DFT results

Formula  Symmetry  Case  Theory  Remark  Result
monoclinic hafnium(IV) oxide  P2₁/c  Sn_Hf–Ti_Hf complex, charge -1, spin 1/2, about C1 symmetry, nucleus: Ti with 7 O at 2.02 to 2.28 Å, part of the defect and with the most spin  DD-PBE0 on HSE06 geometries  transition-metal guests' couplings missed their lab check; the orbital term is left out, and may be large  axial component of the ⁴⁷Ti hyperfine tensor, (A∥ − a_iso)/2 -17.7 MHz
Re diffusion along the symmetrical [11̄0] tilt boundary (Σ = 3, (111) boundary plane) in body-centred cubic Mo  -  -  PBEsol  the same calculation in r2SCAN missed its lab check  energy of Re in the substitutional position above its ground-state configuration there 0.00 eV; ΔE(Re_Mo–V_Mo) vs. the lowest-energy Re configuration there 0.92 eV; energy of the Re interstitial/interstitialcy relative to the lowest-energy Re configuration there 1.12 eV
bare Ru(0001)  -  band of the C-O stretch of CO bonded to W (the lower in wavenumber of 2 such; 2 modes per cell) at the reacting site after the step W(CO)6 → W(CO)5* + CO*, 1.0 nm² cell  PBEsol  the product may have lower forms  mean internuclear distance r of the bonds taking part in the stretch 1.153 Å
rutile (titanium(IV) oxide)  -  Tc_Ti defect, charge -1, spin 1, about D2h symmetry, nucleus: Tc with 6 O at 2.00 to 2.05 Å, part of the defect and with the most spin  DD-PBE0 on HSE06 geometries  transition-metal guests' couplings missed their lab check; the orbital term is left out, and may be large  isotropic ⁹⁹Tc hyperfine coupling a -352 MHz; ⁹⁹Tc dipolar hyperfine constant b (A∥ = a + 2b) 56.0 MHz
amorphous Ga-Zn oxide (Ga:Zn = 1:1)  -  O atom (bonded to 2 Ga and 1 Zn; 3.89 Å from the defect) at interstitial H (charge +1; as a hydroxyl; nearest metals Zn at 2.3 Å, Ga at 2.3 Å, Zn at 2.4 Å, Ga at 2.6 Å and Ga at 2.6 Å)  LAK on r2SCAN geometries  such values missed their lab check; a learned potential made the glass; the sign means little, as η is near 1  ¹⁷O quadrupolar coupling constant C_Q -4.20 MHz
amorphous In-Ga-Zn-O (In:Ga:Zn = 5:1:6)  -  O atom (bonded to 2 In and 2 Zn; 3.95 Å from the defect) at an O vacancy (charge +2; the missing O was bonded to 3 In; nearest metals In at 2.1 Å, In at 2.3 Å, In at 2.4 Å, In at 3.0 Å and In at 3.2 Å)  LAK on r2SCAN geometries  such values missed their lab check; a learned potential made the glass  ¹⁷O quadrupolar coupling constant C_Q 5.67 MHz
gallium monoarsenide  -  Cu_Ga–Si_As complex, most favourable atomic arrangement for each defect charge  HSE06  -  min eig(Pij), elastic dipole tensor, q = -1, EF − E_VBM = 0 (positive for expansion) -11.8 eV; middle eigenvalue of the elastic dipole tensor, charge state -1, EF at the valence band maximum (positive for lattice expansion) 1.4 eV; maximum eigenvalue of the elastic dipole tensor Pij for q = -1 and EF = E_VBM (positive = expansive) 1.4 eV
cobalt metal  Fm3̄m  Ti_Co + N_i defect complex, supercell size: 108 sites  RPBE on rescaled r2SCAN geometries  not checked against measurements  binding energy of the lowest-energy configuration found (positive = attractive) 0.372 eV
IrO2  P42/mnm  Ge on Ir's site  RPBE on r2SCAN geometries  not checked against measurements  Ge impurity formation energy, referenced to bulk Ge and bulk Ir -1.99 eV
the first intermediate in the aqueous cleavage of the Si-Si bond of Si(OH)3-Si(GeH3)3 (a cluster model of SiGe) by F⁻  -  3 further explicit waters, etchant at 1 mol/L, associative path; at this point: adduct  B3LYP-D4/C-PCM  -  Si(central)–Si(leaving) bond length 2.357 Å; Si–F distance to the incoming group 1.831 Å; bond angle between the newly attached and departing groups 87 degrees
beta-trisilicon tetranitride  -  C_N–V_N complex, 3-fold Si-coordinated N site (mean distance 1.73 Å) and 3-fold Si-coordinated N site (mean distance 1.74 Å), total magnetic moment 1 μB for q = -1 and 0 μB for q = -2, metastable configuration for q = -2  r2SCAN  the pair isn't bound at some charges; such values missed their lab check  Franck–Condon relaxation energy in charge state -1 after a vertical transition from charge state -2 1.07 eV; S (q = -1, from the q = -2 geometry) 26; effective phonon energy at charge -1, -1/-2 configuration coordinate 35 meV; Franck–Condon relaxation energy in charge state -2 after a vertical transition from charge state -1 1.06 eV; S (q = -2, from the q = -1 geometry) 23; effective phonon energy at charge -2, -1/-2 configuration coordinate 40 meV
amorphous In-Zn oxide (In:Zn = 1:3)  -  O atom (bonded to 4 Zn; 2.52 Å from the defect) at interstitial H (charge -1; as H on metal; nearest metals Zn at 1.5 Å, Zn at 1.8 Å, Zn at 2.1 Å, Zn at 2.7 Å and Zn at 3.1 Å)  r2SCAN  not checked against measurements; a learned potential made the glass; usually not the lowest form at this charge; without the cell's charged background, about 0.2 eV higher per unit of positive charge; with the core hole its sign may differ  initial-state O 1s core-level binding energy shift relative to the O average in the defect-free film -0.37 eV; initial-state O 1s core-level binding energy shift relative to the same atom in the defect-free structure 0.00 eV